Computed values

Ge$_2$Si$_2$C(010) surface (Cm, No. 8), 7.2 Å slab by r²SCAN => surface energy 1.35 J m-2
Ti$_3$W$_4$(0001) surface (R$\bar{3}$m, No. 166), 19.0 Å slab by HSE12s (remark: doubtful: it includes the strain energy of another functional's geometry) => surface energy 3.48 J m-2
Ga$_3$N$_2$P(10$\bar{1}$0) surface (P31m, No. 157), 5.1 Å slab by HSE => surface energy 0.88 J m-2
Pt2Pd5 (C2/m), (001) surface, 12.2 Å film by WC (remark: doubtful: it includes the strain energy of another functional's geometry) => surface energy 2.15 J m-2